{"formula": "tetragonal CrFeNi₂", "sg": "#123", "xc": "r2SCAN", "mean atomic volume [A^3/atom]": 11.4}
{"formula": "UMo7", "sg": "Im-3m", "xc": "PBE", "mean atomic volume [A^3/atom]": 16.5}
{"formula": "Co2Ni2Zn", "sg": "I4/mmm", "case": "double counting: fixed, kelvin: 600", "xc": "PBEsol+DMFT at 600 K with a fixed double counting, paramagnetic", "band gap of the paramagnetic state from DMFT [eV]": 0.0, "m*/m_DFT from DMFT": 2.5, "Sommerfeld coefficient γ per formula unit from DMFT [mJ/(mol K²)]": 77.7, "largest long-lived local moment along one axis in paramagnetic DMFT [μ_B]": 1.0, "maximum DMFT instantaneous local moment √⟨m_z²⟩ [μ_B]": 1.68}
{"formula": "orthorhombic NO₂I", "sg": "#59", "xc": "r2SCAN+D4", "mean atomic volume [A^3/atom]": 22.1}